crystal	space group	functional	formation energy [eV per atom]
K2Ag(HF2)I2	C222_1, orthorhombic	r²SCAN+rVV10	-1.69